Computed values

Calculations on the reaction CH$_3$C(O)OOH + Si(GeH$_3$)$_3$(OSiH$_3$) → CH$_3$COOH + Si(GeH$_3$)$_2$(OGeH$_3$)(OSiH$_3$) in aqueous solution (pure water as a continuum only, non-dissociated solutes at 1 mol/L) with r²SCAN-D4/SMD//B3LYP-D4 (remark: checked against only a few measurements) yield a Δ$_r$G(25 °C) of -429.7 kJ/mol.

Calculations on cubic W (Im-3m) ((100) equi-biaxial tensile straining with free Poisson relaxation perpendicular to the plane) with RPBE (remark: not checked against measurements) yield a first-peak true stress of the perfect crystal in biaxial tension of 31.1 GPa and an engineering strain at the ideal biaxial strength of 8.7 %.

With r²SCAN-D4//PBE0-D3(BJ), we obtain for the gas-phase reaction CrCp2 + HF → CrCpF + CpH (remark: not checked against measurements; the saddle lies below the separated products; a ground state's spin is unsure; the products need a change of spin; the barrier from the reactants' complex may be much higher) an apparent enthalpy barrier of the single step at 298 K, relative to infinitely separated reactants of 69.8 kJ/mol.

With scalar-relativistic PBE0, we obtain for the Ba + La system (two neutral atoms in free space) (lowest electronic state found, head-on collision, vs. center-of-mass energy) (remark: not checked against measurements) a r$_{min}$(E = 1 eV) of 2.387 Å, a r$_{min}$(E = 3 eV) of 2.227 Å, a r$_{min}$(E = 10 eV) of 1.974 Å, a r$_{min}$(E = 30 eV) of 1.695 Å, a r$_{min}$(E = 100 eV) of 1.356 Å and a r$_{min}$(E = 300 eV) of 1.033 Å.

Calculations on C on As's site in cubic BAs (F-43m) (charge -1, no free-carrier scattering, 1e20 defects/cm³) with PBEsol (partly with r²SCAN force constants) + T-matrix and Boltzmann transport (remark: the same calculation in r2SCAN missed its lab check on dopants that give free carriers; from a small supercell, whose images affect the defect strongly) yield a ⟨τ$_{ph}$-def⁻¹⟩ at 1.5 THz of 0.16 ns⁻¹, a ⟨τ$_{ph}$-def⁻¹⟩ at 2 THz of 0.48 ns⁻¹, a ⟨τ$_{ph}$-def⁻¹⟩ at 3 THz of 2.3 ns⁻¹, a ⟨τ$_{ph}$-def⁻¹⟩ at 4 THz of 11 ns⁻¹, a ⟨τ$_{ph}$-def⁻¹⟩ at 6 THz of 59 ns⁻¹ and a ⟨τ$_{ph}$-def⁻¹⟩ at 8 THz of 59 ns⁻¹.

With LAK + Landauer transport, we obtain for the (55-1)/(117) asymmetric tilt interface between two fcc Ag grains in the Σ3 misorientation about [1-10] (remark: the same calculation in r2SCAN missed its lab check; a lower structure may exist) an ASR (area-specific resistance) of 0.0998 fΩ m², an average probability that an electron coming from the (55-1) grain is reflected of 10.1 %, an average probability that an electron coming from the (117) grain is reflected of 6.12 % and a G/A (Landauer) of 0.8118 ×10¹⁵ S/m².

With DFT-r2SCAN, we obtain for a Zn atom (bonded to 4 O and 1 H; to 4 O without the defect; 1.84 Å from the defect) at an O vacancy holding one H (charge +1; as H on metal; the missing O was bonded to 1 In, 1 Ga and 2 Zn; nearest metals Ga at 1.9 Å, Zn at 2.0 Å, In at 2.1 Å, Zn at 2.6 Å and Ga at 3.5 Å) in a-InGaZnO$_4$ cooled at a rate of 270 × 10¹² K/s (remark: such values missed their lab check; a learned potential made the glass) a QCC C_Q for Zn-67 of -13.4 MHz and an asymmetry parameter of the nuclear quadrupole interaction of 0.50.

Calculations on the Hf-O cleavage reaction in the wet etch of Hf silicate by aqueous OH⁻ (model cluster Hf(OH)$_3$-OSi(OH)$_3$) (3 extra explicit H2O, [etchant] = 1 M, hydrolysis pathway) with ωB97M-V/SMD//B3LYP-D4 (remark: this method missed its lab check; the metal has fewer neighbors than in many solids, so may react far more easily than its film; the metal may hold too few waters; ωB97M-V's barriers on metals are below measured ones; forms with a further bridge, which can be much lower, were left out) yield a gas-phase ΔE$_{el}$ part of the activation Gibbs energy at 25 °C of 29.3 kJ/mol, an implicit-solvent correction to the activation free energy at 25 °C of 23.0 kJ/mol, a ΔZPVE term in ΔG‡ (25 °C) of -0.4 kJ/mol, a thermal enthalpy term in the activation free energy at 25 °C of -4.0 kJ/mol and an entropic contribution (−TΔS‡) to the Gibbs free energy of activation at 25 °C of 7.4 kJ/mol.

Calculations on an isolated pair of neutral V and Ni atoms (lowest electronic state found, head-on collision, by centre-of-mass energy) with scalar-relativistic CCSD(T) (remark: not checked against measurements; less sure, as one determinant describes the pair poorly) yield a r$_{min}$(E = 1 eV) of 1.597 Å.

Calculations on the reaction Mo(N(CH3)2)4* → Mo(N(CH3)2)3* + N(CH3)2* on Si-terminated tetragonal MoSi2(112) precovered with 15.7 Si per nm² (slab cell with a surface area of 1.65 nm²) with harmonic transition-state theory on optB88-vdW//rev-vdW-DF2 (remark: the same calculation in rev-vdW-DF2 missed its lab check on clean surfaces' barriers; the barrier may be too high, as the path starts above the reactants' lowest state; the search may have missed a lower arrangement of the layer; the layer is metastable) yield a common logarithm of the reaction probability per molecule striking the surface from the gas at 300 °C of 0.0.

With LDA on r²SCAN+rVV10 geometries, we obtain for an isolated slab with 8 metal-atom layers built from bulk ferroelectric Pca21 HfO$_2$ in the (011) orientation (biaxially strained by +3%, bare surfaces, polar axis [001], surface polarity assigned as cut) (remark: not checked against measurements; the film left that phase as it relaxed, and what it became depends on the search) a (E$_{slab}$ − N·E$_{bulk}$)/(2A), with E$_{bulk}$ at the same strain as the slab of 1.592 J/m², a ΔE vs. unstrained bulk m-phase (P21/c) of 641.7 meV per cation and a vacuum level offset ΔE$_{vac}$ (positive polar face minus negative polar face) of 0.00 eV.

With transition-state theory on rev-vdW-DF2//r²SCAN+rVV10, we obtain for the reaction Mo(PhEt)2 → C16H19Mo* + H* (by C-H scission; Mo(PhEt)2 = bis(ethylbenzene)molybdenum) on bare Ru(0001) (1.01 nm² cell, gas at 10 Pa) (remark: this method missed its lab check on sticking probabilities; a structure isn't fully relaxed; crowded by its periodic images; the adsorbed molecule has a nearly broken bond) a log10(r$_{net}$ / s⁻¹) per site at 150 °C, competing reactions neglected of 4.2, a log10(r$_{net}$ / s⁻¹) per site at 250 °C, competing reactions neglected of 4.1, a log10(r$_{net}$ / s⁻¹) per site at 350 °C, competing reactions neglected of 4.1 and a log10(r$_{net}$ / s⁻¹) per site at 450 °C, competing reactions neglected of 4.0.